{"compound": "clean GaP (110)", "system": "neutral Te atom on P's site, 1.25 nm² supercell", "method": "rev-vdW-DF2//r²SCAN+rVV10", "remark": "r2SCAN+rVV10 missed its lab check; may include the trapping of the dopant's carrier", "E_seg(6→surface), negative = favourable [eV]": -1.34, "E(layer 2) − E(layer 6) [eV]": -0.42, "E_seg(6→3), negative = favourable [eV]": -0.42, "energy of the atom in the fourth layer relative to the sixth layer [eV]": -0.22}
{"compound": "wurtzite GaN", "space_group": "P63mc", "system": "O on N's site next to interstitial F, charge 0, Cs symmetry, local vibrational mode: the highest of 5, mostly of atoms other than the defect's O and F", "method": "DFT-r2SCAN", "remark": "may lie within the host's longitudinal optical band", "harmonic vibrational frequency [1/cm]": 785, "harmonic frequency calculated in the 72-atom host supercell with one k-point [1/cm]": 786}
{"compound": "Si-substituted Hf₀.₇₅Zr₀.₂₅O₂ with the tetragonal P42/nmc structure and an Si cation fraction of 6.25%", "system": "0 GPa, Hf₂₃Zr₇Si₂O₆₄ quasirandom supercell, single configuration", "method": "HSE06 on r²SCAN+rVV10 geometries", "remark": "not checked against measurements; the tetragonal cell is distorted, and is tetragonal only on average", "theoretical E_gap (counting any defect levels) [eV]": 6.0}
{"compound": "TaBr adsorbed on Al-terminated Al3Ta(110) precovered with 9.3 C per nm²", "system": "1.4 nm² cell", "method": "rev-vdW-DF2", "remark": "the surface itself rearranges; an adsorbed state may be short-lived; the layer has a lower arrangement that the search missed; the search may have missed a lower arrangement of the layer; may include a further rebuilding of the surface", "net Bader charge of the adsorbate [e]": 1.18, "top harmonic vibrational frequency of the adsorbed species [1/cm]": 248}
{"compound": "amorphous InGaZnO_x (In/Ga/Zn molar ratio 2/3/1)", "system": "O atom (bonded to 2 In and 2 Ga; 2.84 Å from the defect) at interstitial H (charge +1; as a hydroxyl; nearest metals Ga at 2.4 Å, Ga at 2.5 Å, In at 2.7 Å, Ga at 2.9 Å and Ga at 3.0 Å)", "method": "HSE06 on r²SCAN geometries", "remark": "such values missed their lab check; a learned potential made the glass; the sign means little, as η is near 1", "nuclear quadrupole coupling constant C_Q of ¹⁷O [MHz]": -2.39}
{"compound": "sapphire (Al₂O₃)", "system": "Tc_Al center, charge -1, spin 1/2, about C3 symmetry, nucleus: Al with 6 O at 1.85 to 2.00 Å, 3.54 Å from the atom with the most spin, mean of 3 alike", "method": "r²SCAN on HSE06 geometries", "aluminum-27 nuclear quadrupole coupling eQV_zz/h [MHz]": -5.80, "Voronoi spin population of the atom [electrons]": 0.001}
{"compound": "Hf-doped InP (F-43m, 6.1×10²⁰ cm⁻³, 3.12% of In sites substituted)", "system": "neutral dopants in a periodic supercell, lattice constants fixed at the undoped r2SCAN+rVV10 values, without SOC", "method": "TASK on r²SCAN geometries", "remark": "not checked against measurements", "theoretical majority-spin in-gap impurity band centroid above the valence band edge [eV]": 1.89, "theoretical offset from the valence band maximum to the bottom of the majority-spin in-gap dopant band [eV]": 1.85, "theoretical top of the majority-spin in-gap impurity band relative to the VBM [eV]": 1.93, "electron filling of the in-gap majority-spin dopant band [%]": 69, "degree of localisation on Hf of the majority-spin impurity band in the gap [%]": 58, "contribution from the neighbours of Hf to the impurity band in the band gap (majority spin) [%]": 6}
{"compound": "hydroxylated monoclinic ZrO2(-111), with 2.3 terminal OH, 2.3 bridging OH and 2.3 H2O per nm²", "system": "reaction O-H* + ZnEt2 → O-ZnEt* + C2H6 (first ligand exchange), 1.33 nm² cell", "method": "ωB97M-V//r²SCAN+rVV10", "remark": "r2SCAN+rVV10 missed its lab check on barriers; other bonds change too", "transition-state energy relative to the adsorbed state [eV]": 0.65, "E_TS relative to separated reactants [eV]": -0.42, "activation energy of the reverse reaction starting from the adsorbed products [eV]": 1.31, "effective energy barrier including the desorption step (largest climb from any state to any later state) [eV]": 0.65}
{"compound": "mono-H-terminated Ge(111), one H per top-layer Ge", "system": "etch step (*Ge)Ge(OH)3 + H(g) → *Ge• + GeH(OH)3(g) (H• breaking the last Ge-Ge back bond), 1.25 nm² supercell", "method": "HSE06-D3(BJ)//r²SCAN+rVV10 with a ωB97M-V cluster correction", "remark": "not checked against measurements", "ΔE_r from isolated reactants to desorbed products [eV]": -0.80, "energy of reaction from the isolated reactants to the adsorbed products, without desorption [eV]": -1.19, "energy of the desorbed gaseous product relative to its adsorbed state [eV]": 0.39}
{"compound": "SiHCl₂ adsorbed on a CoSi₂(111) slab, Si-terminated and precovered with 3.4 EtCp per nm²", "system": "supercell area of 1.49 nm²", "method": "RPBE//rev-vdW-DF2", "remark": "the same calculation in rev-vdW-DF2 missed its lab check on clean surfaces; the layer has a lower arrangement that the search missed; the clean surface's cell may differ in width", "E_ads − E_ads(clean surface), positive if weaker [eV]": 0.78}
{"compound": "hydroxylated β-Ga2O3(010), with 5.8 terminal OH and 5.8 bridging OH per nm²", "system": "reaction O-H* + SnCl4 → O-SnCl3* + HCl (first ligand exchange), 1.37 nm² cell", "method": "RPBE//r²SCAN+rVV10", "remark": "r2SCAN+rVV10 missed its lab check on barriers; the path ends above the lowest product, and the step's own rise may be far lower", "effective energy barrier including the desorption step (largest climb from any state to any later state) [eV]": 1.30}
{"compound": "Cl occupying the oxygen site in amorphous 1:1:2 In-Ga-Zn oxide", "system": "at an O position whose bonds measured 1.97 and 2.07 Å to Zn and 2.13 and 2.29 Å to In before the defect was created", "method": "DFT-HSE06", "remark": "a learned potential made the glass; not checked against measurements; one site in one model", "Fermi level, counted upwards from the conduction band minimum, at which the ion takes two electrons and parts into a neutral O vacancy and a distant ion (charge +1) [eV]": 0.56}
{"compound": "4H-SiC", "space_group": "P6₃mc, #186", "system": "F_C-Mg_Si, 4H polytype, charge 0, spin 1/2, on the hexagonal site of C and the quasi-cubic site of Si, about C1 symmetry, nucleus: Si with 4 C at 1.86 to 1.89 Å, 2.93 Å from the atom with the most spin", "method": "DFT-HSE06", "remark": "this charge is never the stable one; the isotropic part lacks core polarization", "isotropic ²⁹Si hyperfine parameter A_iso [MHz]": -22.7, "A_dip(²⁹Si) (A∥ = A_iso + 2A_dip) [MHz]": -1.90}
{"compound": "amorphous InGaZnO_x (In/Ga/Zn molar ratio 3/1/1)", "system": "O atom (bonded to 1 In and 2 Ga at 1.86 to 2.08 Å), defect-free, melt-quenched sample 8", "method": "DFT-r2SCAN", "remark": "such values missed their lab check; a learned potential made the glass", "nuclear quadrupole coupling constant C_Q of ¹⁷O [MHz]": 6.10, "EFG asymmetry parameter η": 0.30}
{"compound": "zirconium interstitial in amorphous Cu₅₀Ta₅₀", "system": "seeded in the largest open-volume sites and relaxed, site-averaged", "method": "RPBE on r²SCAN geometries", "remark": "not checked against measurements; a learned potential made the glass; other atoms move most in some hops", "insertion energy at the transition state of the easiest hop, with respect to bulk Zr [eV]": 1.78}
{"compound": "α-cristobalite SiO₂(101) with 4.9 Q³ silanols/nm²", "system": "Fe atom (in FeHO; bonded to O, and to 2 O of the surface) of the adsorbed product of the step O-Fe(C5H5)* + H2O → O-Fe(OH)* + CpH (earlier: FeCp2 binds at O-H and loses Cp as CpH), adsorbed at an areal density of 0.61/nm²", "method": "HSE06 ΔSCF on r²SCAN+rVV10 geometries", "remark": "not checked against measurements; the product may have lower forms; less sure, as electrons probably drifted into a level that the hole pulls down; about the mean of a spin-split line; functionals disagree widely; less sure for a transition metal in a compound", "core-level Fe 2p3/2 binding-energy shift (relative to Fe bonded to 10 C in gaseous FeCp2) [eV]": 3.02}
{"compound": "amorphous oxide of In and Zn in the atomic ratio 2:1", "system": "In atom (with a share of the trapped electrons; neighbours O at 2.05, 2.08 and 2.14 Å; nearest metal In at 2.78 Å; 5.04 Å from the defect) at interstitial H (charge -1; as a hydroxyl; nearest metals Zn at 2.4 Å, In at 2.5 Å, Zn at 2.8 Å, Zn at 2.8 Å and Zn at 2.9 Å)", "method": "DFT-r2SCAN", "remark": "a learned potential made the glass; it may ionize in a larger cell; metals trap two of the electrons, and in HSE06 such forms are almost never as stable as charge +1; includes a lasting rearrangement of the glass", "excess s-electron population in the atomic sphere over that of the same atom in the absence of the defect": 0.06}
{"compound": "amorphous InGaZnO_x (In/Ga/Zn molar ratio 2/1/3)", "system": "O atom (bonded to 2 In, 1 Ga and 1 Zn; 3.05 Å from the defect) at interstitial H (charge -1; as a hydroxyl; nearest metals Zn at 2.4 Å, Zn at 2.5 Å, Ga at 2.5 Å, In at 2.8 Å and Ga at 3.0 Å)", "method": "DFT-r2SCAN", "remark": "not checked against measurements; a learned potential made the glass; metals trap two of the electrons, and in HSE06 such forms are almost never as stable as charge +1; includes a lasting rearrangement of the glass; without the cell's charged background, about 0.2 eV higher per unit of positive charge; with the core hole its sign may differ", "O 1s binding energy shift in the initial-state approximation, relative to the O mean in the pristine film [eV]": 0.34, "O 1s binding energy shift in the initial-state approximation, relative to the same atom without the defect [eV]": -0.14}
{"compound": "wurtzite AlN", "system": "Hf_Al-Ti_Al, charge -1, spin 3/2, about C1 symmetry, nucleus: Ti with 4 N at 2.07 to 2.18 Å, part of the defect and with the most spin", "method": "r²SCAN on HSE06 geometries", "remark": "the ground state is unsure", "Voronoi spin population of the atom [electrons]": 1.610}
{"compound": "SiCl₃* → SiCl₂* + Cl* on Si-terminated HfSi(210) (b < c < a)", "method": "harmonic transition-state theory on rev-vdW-DF2", "remark": "this method missed its lab check on barriers", "log10(k_f/s⁻¹) at 200 °C": 12.0, "log10(k_f/s⁻¹) at 300 °C": 12.1, "log10(k_f/s⁻¹) at 400 °C": 12.2, "log10(k_rev/s⁻¹) at 300 °C, per site at unit coverages": 8.6}
{"compound": "the reaction HCHO* → CH2* + O* on Ru(0001) precovered with 2.5 acac per nm²", "system": "1.59 nm² cell, acac: acetylacetonate", "method": "rev-vdW-DF2", "remark": "this method missed its lab check on clean surfaces' barriers; the barrier may be too high, as the path starts above the reactants' lowest state", "activation barrier relative to the adsorbed reactant [eV]": 0.94, "reverse E_a relative to isolated adsorbed products [eV]": 1.89}
{"compound": "H-transfer step from adsorbed CH₂CCHCHCHCCH to the Rh(100) surface, CH₂CCHCHCHCCH* → CHCCHCHCHCCH* + H*", "method": "RPBE//rev-vdW-DF2", "activation barrier relative to the adsorbed reactant [eV]": 0.27, "apparent activation energy relative to the gas-phase reactant [eV]": -4.03}
{"compound": "isolated Cu adatom on Ta(110) with 25% Mn in the top layer", "method": "transition-state theory on RPBE with PBEsol's prefactor", "remark": "not checked against measurements; the clean slab's structure differs between functionals; the added element's arrangement is assumed; the prefactor is assumed, and may be tenfold off", "exchange rate per path with a surface atom at 25 °C [s⁻¹]": 1.2e-06, "exchange rate per path with a surface atom at 100 °C [s⁻¹]": 0.0055, "exchange rate per path with a surface atom at 250 °C [s⁻¹]": 85, "exchange rate per path with a surface atom at 400 °C [s⁻¹]": 18000}
{"compound": "gas-phase abstraction Rh(EtCp)(cod) + OH → Rh(cyclo[CH2CH2CHCHCH2CHCHCH])(EtCp) + H2O", "system": "cod: 1,5-cyclooctadiene", "method": "transition-state theory with Eckart tunneling on PBE0-D3(BJ)//ωB97X-D3(BJ)", "remark": "not checked against measurements", "log10 k_HPL at 100 °C (k in cm³/molecule/s)": -13.4, "log10 k_HPL at 200 °C (k in cm³/molecule/s)": -13.3, "log10 k_HPL at 300 °C (k in cm³/molecule/s)": -13.2, "log10 k_HPL at 400 °C (k in cm³/molecule/s)": -13.1}